Calculated properties

wolframite-type scandium tantalate was studied in HISS, where its calculated maximum gap around the Fermi energy equals 6.737 eV and its calculated ε(lowest unoccupied) − ε(highest occupied) equals 6.737 eV.

Co3NiSe2S6 in C2/m was studied in HSE, where its calculated E_gap equals 0.00 eV.